DFT results

Formula, Case, Method, Bader charge of Cs [e], Shortest Cs-Se distance [Å]
one Cs atom on free-standing pristine monolayer GaSe, where it lands, r2SCAN+rVV10, 0.88, 3.55